{"formula": "PdTeSe", "sg": "P3m1", "xc": "PBE+D2", "remark": "doubtful", "mean magnitude of the group velocity on the Fermi surface [10⁵ m/s]": 5.885}
{"formula": "ordered TaS0.5Se1.5", "sg": "P3m1", "xc": "HSE", "theoretical VBM–CBM gap [eV]": 0.00}